Calculated properties

Q: What does DFT-PBEsol give for TaRuCoCu [Pmmm]?
A: The volume is 12.9 Å^3/atom.

Q: What does DFT-PBEsol give for VFe2Pt2 [C2/m] (-1% [010] uniaxial strain) (remark: doubtful)?
A: The volume is 13.1 Å^3/atom.